orthorhombic tantalum oxide (Ta₂O₅) in Pbam; LDA (remark: doubtful: it includes the strain energy of another functional's geometry); energy relative to the Pmmn structure 123.8 meV/atom